clean GaN(10-10), C atom (bonded to F and 2 C, and to Ga of the surface; one of 2 alike) of intact adsorbed hexafluorobutadiene, adsorbate coverage of 1.01 per nm² / r²SCAN+rVV10 / internuclear distance of the carbon-fluorine bond 1.36 angstrom / shortest C–C bond 1.55 angstrom / max. C-C bond distance 1.58 angstrom / adsorbate–substrate bond distance d(C–Ga) 2.07 angstrom / z − z(top heavy atom of the adsorbate-free surface) 1.8 angstrom